Calculated properties

gaseous BMe3(PH3), name: trimethyl(phosphine)boron by r2SCAN-D4//ωB97X-D3(BJ) (remark: not checked against measurements) -> vertical IP 9.43 eV, adiabatic ionisation energy 8.44 eV
gaseous GeMe3(OCH2CF3), name: trimethyl(2,2,2-trifluoroethoxy)germane by r2SCAN-D4//ωB97X-D3(BJ) (remark: not checked against measurements) -> vertical IP 9.26 eV, adiabatic ionisation energy 8.92 eV
gaseous InMe3(thf), name: trimethyl(tetrahydrofuran)indium by r2SCAN-D4//ωB97X-D3(BJ) (remark: not checked against measurements) -> vertical IP 8.00 eV, adiabatic ionisation energy 7.00 eV
gaseous Zr(MeCp)Me(OMe), name: methoxo(methyl)(methylcyclopentadienyl)zirconium by PBE0-D3(BJ)//ωB97X-D3(BJ) (remark: not checked against measurements) -> vertical IP 5.88 eV, adiabatic ionisation energy 5.70 eV, EA (vertical) 0.03 eV, adiabatic electron affinity Eea 0.13 eV, vertical detachment energy (VDE) of the anion 0.17 eV
gaseous SnCl2I2, name: dichlorodiiodotin by CCSD(T)//ωB97X-D3(BJ) (remark: not checked against measurements) -> vertical IP 10.00 eV, adiabatic ionisation energy 9.69 eV, adiabatic electron affinity Eea 2.65 eV
gaseous CuCl(NH3), name: amminechlorocopper by ωB97M-V//ωB97X-D3(BJ) (remark: not checked against measurements; the double hybrid and the other functionals disagree) -> vertical IP 8.95 eV, adiabatic ionisation energy 8.90 eV
gaseous ZnEt2(py), name: diethyl(pyridine)zinc by ωB97M-V//ωB97X-D3(BJ) (remark: not checked against measurements) -> vertical IP 7.82 eV, adiabatic ionisation energy 6.91 eV, adiabatic electron affinity Eea 0.44 eV, vertical detachment energy (VDE) of the anion 0.74 eV
gaseous TiF3(NH3), name: amminetrifluorotitanium by PBE0-D3(BJ)//ωB97X-D3(BJ) (remark: not checked against measurements) -> vertical IP 7.84 eV, adiabatic ionisation energy 7.14 eV, EA (vertical) 0.22 eV